Simulation summary

## Mn2SSe (space group C222), +1.12% shear strain between [001] and [100]
PBE results
theoretical energy gap: 1.2 eV

## ordered Ga₀.₅Al₀.₅Sb (space group R3m)
PET-OMAD-S (machine-learned potential) results
remark: without LO-TO splitting
highest phonon wavenumber at q = 0 (without LO–TO splitting): 315 1/cm

## hcp Ag (space group P6₃/mmc), -1% equibiaxial strain in (0001)
r2SCAN results
density of states N(E) averaged over approximately EF ± 0.2 eV: 0.275 states/eV per atom
average vF: 13.87 10⁵ m/s
mean in-plane stress (negative in compression): -1.910 GPa

## Cd₂Pt₂FeCr (space group R3m)
PBE results
remark: not the ground state
a-axis length: 4.490 Å
length of lattice vector c: 20.62 Å
calculated density: 9.999 g/cm3
average nearest-neighbor distance ⟨dNN⟩: 2.645 Å

## SnV₇O₁₂ (space group P1)
PBE+U results
volume per atom: 11 Å³/atom

## Ga₄B₂N₃P₃ (space group P3m1), at 6 gigapascals
rev-vdW-DF2 results
density of states N(E) averaged over approximately EF ± 0.4 eV: 0.148 states/eV per atom

## SnRbBr₃ (space group Pm3̄m), -1% equibiaxial strain in (111)
PBE results
mh* (harmonic average over directions): 0.059 m_e
total energy per atom referenced to zero strain: 0.495 meV atom⁻¹
mean in-plane stress (negative in compression): -0.194 GPa

## ordered Mg₀.₅Cd₀.₅S₀.₅Se₀.₅ (space group Pmm2), uniaxially strained by +0.5% along [010]
PBEsol results
longest Mg–neighbour distance in the first coordination sphere: 2.561 Å
mean lateral strain ε_lat: -0.186 %